First-principles data

r²SCAN predicts that Pd2Sn (Pnma) has a C11 of 167 GPa, a C12 of 122 GPa, a C13 of 102 GPa, a C22 of 208 GPa, a C23 of 131 GPa and a C33 of 224 GPa.
r²SCAN+rVV10 gives TlCaPuBr6 (P-31c) a ΔE_hull of 45 meV atom⁻¹, a cohesive energy of the solid of 3.72 eV atom⁻¹, a theoretical density of 4.89 g/cm³ and a ΔHf (incl. SOC) of -1.780 eV atom⁻¹.
r²SCAN predicts that Pr2GaSbO7 (Imma) has an electron density-of-states effective mass of 0.35 m_0, a CB effective density of states at 300 K of 5.3e+18 cm^-3, a ΔE to next CB of 1.53 eV, a hole effective mass mp* of 3.5 m_0, a density of states effective mass of holes of 4.9 m_0 and an effective DOS Nv (T = 300 K) of 2.7e+20 cm^-3.
r²SCAN predicts that CaMgIr4 (F-43m) has a G-modulus of 65.5 GPa, a Young modulus of 177 GPa, a Poisson coefficient of 0.35, a theoretical density of 13.5 g/cm³, a bulk modulus −V(∂P/∂V) of 194 GPa and a universal anisotropy index A^U of 0.72.
r²SCAN gives Cr4GeSe8 (F-43m) a C11 of 82.7 GPa, a C12 of 39.2 GPa and a C44 of 32.0 GPa.
r²SCAN gives NbV3Mo4 (P4/mmm) an intensity reflection coefficient at 450 nm of 57 %, an intensity reflection coefficient at 550 nm of 61 %, an intensity reflection coefficient at 633 nm of 60 % and an intensity reflection coefficient at 650 nm of 60 %.
r²SCAN gives Ca3Pt2Ga2 (Pbcm) a Ca 3d partial density of states at the Fermi level per eV per Ca atom of 0.22, a Pt 5d partial density of states at the Fermi level per eV per Pt atom of 0.15, a Ga 4s partial density of states at the Fermi level per eV per Ga atom of 0.022 and a Ga 4p partial density of states at the Fermi level per eV per Ga atom of 0.62.
r²SCAN predicts that Rh2Ga2Ge (P-3m1) has an average Bader volume of Rh of 17.5 Å³, an average Bader volume of Ga of 14.2 Å³ and an average Bader volume of Ge of 14.2 Å³.
r²SCAN+U+rVV10 gives KCu4Cl7 (Pmn21) a magnetization M of 0.17 μ_B/atom.
r²SCAN+rVV10 predicts that Rb2AuTaSe4 (Fddd) has an average partial charge on rubidium by Bader partitioning of 0.82 e, an average partial charge on gold by Bader partitioning of -0.13 e, an average partial charge on tantalum by Bader partitioning of 1.77 e and an average partial charge on selenium by Bader partitioning of -0.82 e.
r²SCAN+rVV10 predicts that Na2Ga3Sb3 (Pnma) has a theoretical min. direct gap of 0.65 eV and a theoretical band gap with SOC of 0.55 eV.
r²SCAN gives Nb3Ru3Ge2Si (P31m) an unscreened Drude plasma frequency ħω_p of 2.76 eV, a minimum principal-axis bare plasma energy ħω_p,min of 1.93 eV, a position of the lowest plasmon resonance of 21.34 eV, a fraction of incident sunlight absorbed by an opaque specimen of 42 %, a visible light transmittance of a 10 nm film of 13 % and a hyperbolic bandwidth of 0.00 eV.
r²SCAN+U predicts that Mg2NiTa2O8 (C2/c) has a C46 of 2.9 GPa.
r²SCAN gives La3Ag2Ga3 (Cmcm) a DOS at EF of 0.69 per eV per atom.
r²SCAN gives Y2NiP2 (P63/mmc) a resistivity–mean free path product along the worst axis of 80.3 ×10⁻¹⁶ Ω m².
r²SCAN gives Ba2Pd6BP (R-3m) a plasma energy ħω_p of 2.27 eV, a root-mean-square Fermi velocity of 3.31 ×10⁵ m/s, an interconnect figure of merit ρλ of 34.7 ×10⁻¹⁶ Ω m², a lowest Drude plasma frequency of 1.88 eV, a plasma frequency along the direction where it is highest of 2.45 eV and a ρλ along the most favorable axis of 32.1 ×10⁻¹⁶ Ω m².
r²SCAN predicts that PdAu2Zn6 (Immm) has an average volume per atom of 16.2 Å^3/atom.
r²SCAN gives Li4SrSb2 (R-3m) an ab-plane effective electron mass of 0.51 m_0 and an effective electron mass in the c direction of 0.28 m_0.
r²SCAN+rVV10 predicts that TlPbInCl6 (P312) has a hole eff. mass (ab plane) of 2.4 m_0 and a c-axis hole effective mass of 3.7 m_0.
r²SCAN gives LaSc2Cu6 (P6/mmm) a hyperbolic bandwidth of 0.00 eV and an average interband ε₂ between 800 and 2500 nm of 42.
r²SCAN+U+rVV10 shifted to the HSE06 gap predicts that Tl2FeBr2F2 (C2/m) has a long-wavelength refractive index of 2.07, an electronic part of the relative permittivity (εel) of 4.28, a refractive index at a wavelength of 589 nm of 2.15, a Δn(λ → ∞) of 0.065, a birefringence Δn at 589 nm of 0.080 and an Abbe number Vd of 19.
r²SCAN+U predicts that GeV3O9 (Cc) has an average partial charge on germanium by Bader partitioning of 2.63 e, an average partial charge on vanadium by Bader partitioning of 2.29 e and an average partial charge on oxygen by Bader partitioning of -1.06 e.
r²SCAN predicts that MnRu5Al6 (Cmmm) (remark: metallic, and in good metals electrons carry most of the heat) has a Pugh's ductility index (B/G) of 1.63, a longitudinal sound velocity vL of 6.89 km s⁻¹, a transverse sound velocity of 4.00 km s⁻¹, an average sound velocity of 4.44 km s⁻¹, a Debye temperature of 556 K and a minimum lattice thermal conductivity of 1.5 W/(m K).
r²SCAN+rVV10 predicts that PdReCl6 (C2/m) has an average volume per atom of 23.7 Å^3/atom.
r²SCAN predicts that La2Y3N4 (C2/m) has a slope of ln(magnetic moment) vs. ln(volume) of -0.60 and a bulk modulus −V(∂P/∂V) of 98.1 GPa.
r²SCAN predicts that Ti2CN (P4/mmm) has a plasma energy ħω_p of 5.91 eV, a root-mean-square Fermi velocity of 6.48 ×10⁵ m/s, an interconnect figure of merit ρλ of 9.40 ×10⁻¹⁶ Ω m², a lowest Drude plasma frequency of 5.78 eV, a plasma frequency along the direction where it is highest of 6.18 eV and a ρλ along the most favorable axis of 9.07 ×10⁻¹⁶ Ω m².
r²SCAN predicts that CaScPt (Pnma) has an intensity reflection coefficient at 450 nm of 32 %, an intensity reflection coefficient at 550 nm of 49 %, an intensity reflection coefficient at 633 nm of 53 % and an intensity reflection coefficient at 650 nm of 55 %.
r²SCAN predicts that Sr3CaNp2N6 (C2/m) has a minimum Np–N interatomic distance of 2.06 angstrom, a minimum Ca–N interatomic distance of 2.43 angstrom and a minimum Sr–N interatomic distance of 2.54 angstrom.
r²SCAN+rVV10 gives Ba8Pd2Cu (C2/m) a DOS at EF of 0.61 per eV per atom.
r²SCAN gives Ce3Pr2NdN6 (C2/m) a Nd 5d orbital occupancy per atom of 1.6, an occupied Nd 5d band center relative to the Fermi level of -2.59 eV, a N 2p orbital occupancy per atom of 4.0 and an occupied N 2p band center relative to the Fermi level of -2.72 eV.
r²SCAN+rVV10 predicts that C14H17ClO3S (P21) has an average Bader volume of C of 9.3 Å³, an average Bader volume of H of 6.2 Å³, an average Bader volume of O of 15.6 Å³, an average Bader volume of S of 25.1 Å³ and an average Bader volume of Cl of 29.4 Å³.
r²SCAN+U predicts that CaScCr2O8 (I-4m2) has a theoretical density of 3.54 g/cm³.